First-principles data

At the HSE06 level, Si on B's site next to a vacancy of N in BN (F-43m) (charge -1, spin 1/2, about C1 symmetry, nucleus: N with 3 B at 1.54 to 1.56 Å and 1 Si at 1.89 Å, 4.03 Å from the atom with the most spin) shows a l = 1 component of the spin population in the atom's PAW sphere of 0.027 electrons.
At the HSE06 level, a Ge substitutional on Zr next to an Al substitutional on Zr in monoclinic zirconium oxide (charge 0, spin 1/2, about C1 symmetry, nucleus: O with 1 Al at 1.93 Å and 1 Zr at 2.21 Å, with the most spin) (remark: a lower, rearranged state exists) shows a l = 1 component of the spin population in the atom's PAW sphere of 0.669 electrons.
According to HSE06, an Ir substitutional on Al in aluminium nitride (AlN) (charge -2, spin 1, about C3v symmetry, nucleus: N with 3 Al at 1.84 Å and 1 Ir at 2.03 Å, 2.03 Å from the atom with the most spin) has a l = 1 component of the spin population in the atom's PAW sphere of 0.066 electrons.
At the HSE06 level, a Cu interstitial defect next to an In substitutional on Hf in monoclinic hafnium dioxide (charge -1, spin 1/2, about C1 symmetry, nucleus: O with 4 Hf at 2.09 to 2.30 Å and 1 Cu at 2.27 Å, 2.27 Å from the atom with the most spin) (remark: this charge is never the stable one) shows a l = 1 component of the spin population in the atom's PAW sphere of 0.043 electrons.
At the HSE06 level, a H interstitial defect next to a vacant Al site in θ-aluminium oxide (C2/m) (charge +1, spin 3/2, on the Al site with 4 O at a mean 1.77 Å, about Cs symmetry, nucleus: O with 3 Al at 1.80 to 1.94 Å, 4.76 Å from the atom with the most spin, mean of 2 alike) shows a l = 1 component of the spin population in the atom's PAW sphere of 0.403 electrons.
According to HSE06, Al on La's site next to N on O's site in hexagonal La2O3 (P-3m1) (charge 0, spin 1/2, on the O site with 6 La at a mean 2.73 Å, about Cs symmetry, nucleus: N with 5 La at 2.43 to 2.75 Å, part of the defect and with the most spin) (remark: this charge is never the stable one) has a l = 1 component of the spin population in the atom's PAW sphere of 0.537 electrons.
At the HSE06 level, a Sn substitutional on Ga next to a Fe substitutional on Ga in beta-gallia (C2/m) (charge +1, spin 5/2, on the Ga site with 6 O at a mean 2.00 Å and the Ga site with 6 O at a mean 2.00 Å, about C1 symmetry, nucleus: O with 3 Ga at 1.87 to 2.08 Å and 1 Fe at 2.12 Å, 2.12 Å from the atom with the most spin) shows a l = 1 component of the spin population in the atom's PAW sphere of 0.058 electrons.
At the HSE06 level, a S substitutional on O next to a Cu substitutional on Zn in zinc monoxide (ZnO) (charge 0, spin 1/2, about Cs symmetry, nucleus: O with 4 Zn at 1.98 to 1.99 Å, 2.85 Å from the atom with the most spin) shows a l = 1 component of the spin population in the atom's PAW sphere of 0.006 electrons.
According to HSE06, As on N's site next to Li on Ga's site in wurtzite GaN (P63mc) (charge -1, spin 1/2, about C3v symmetry, nucleus: N with 4 Ga at 1.94 to 1.96 Å, 3.46 Å from the atom with the most spin, mean of 3 alike) has a l = 1 component of the spin population in the atom's PAW sphere of 0.023 electrons.
At the HSE06 level, a Sn substitutional on Hf in hafnon (hafnium(IV) silicate) (charge +1, spin 1/2, about C1 symmetry, nucleus: O with 1 Si at 1.66 Å and 2 Hf at 2.20 to 2.27 Å, 2.35 Å from the atom with the most spin) shows a l = 1 component of the spin population in the atom's PAW sphere of 0.276 electrons.
According to HSE06, a Zr substitutional on Y next to a Hf substitutional on Y in bixbyite yttrium(III) oxide (charge +1, spin 1/2, on the Y site with 6 O at a mean 2.28 Å and the Y site with 6 O at a mean 2.28 Å, about C1 symmetry, nucleus: O with 1 Zr at 2.13 Å and 3 Y at 2.26 to 2.33 Å, 2.13 Å from the atom with the most spin) has a l = 1 component of the spin population in the atom's PAW sphere of 0.017 electrons.
According to HSE06, Al on Ti's site next to F on O's site in rutile TiO2 (P42/mnm) (charge +1, spin 1/2, about C1 symmetry, nucleus: O with 2 Ti at 1.87 to 2.03 Å and 1 Al at 1.93 Å, 2.66 Å from the atom with the most spin) has a l = 1 component of the spin population in the atom's PAW sphere of 0.026 electrons.